First-principles data

Task: estimate the r2SCAN molecular dynamics result for the recoil ejection of F from the surface of clean Si(100)-p(2×2) buckled-dimer surface after addition of 6.8 HF per nm² (momentum imparted along the outward normal to the topmost atom, F, held to the surface by 1 F-Si bond, 1.18 nm² surface cell at 0 K) (remark: not checked against measurements).
Answer: estimated final outward KE of ejected F following a recoil of 8.629 eV 0.11 eV and estimated final outward KE of ejected F following a recoil of 9.716 eV 1.66 eV

Task: estimate the r2SCAN molecular dynamics result for the recoil ejection of F from the surface of fluorinated monoclinic ZrO2(001), with 7.5 bridging F per nm² (outward normal impulse on an outermost fluorine atom bound to the surface via 2 zirconium neighbors, 1.07 nm² simulation cell at 0 K) (remark: not checked against measurements; the fragment may still share charge with the slab where its flight was stopped).
Answer: estimated final outward KE of ejected F following a recoil of 8.43 eV 0.47 eV